Simulation summary

| compound | functional | closest Ge-O separation between the central atom and its ligands [Å] | maximum Ge-O distance between the central atom and its ligands [Å] | IAO charge on the central Ge [e] | q_Bader(Ge), central atom [e] | spacing between the two central atoms [Å] |
|---|---|---|---|---|---|---|
| gaseous [Ge(OEt)2]2 | PBE0-D3(BJ) | 1.791 | 2.009 | 0.79 | 1.33 | 3.173 |